Simulation summary

TaRu4Al3 in Im-3m (compare: mixture) was studied in DFT (LDA), where its LDA equilibrium volume equals 13.48 Å³ per atom and its energy of formation ΔE_f (DFT-LDA) equals -0.669 eV/atom.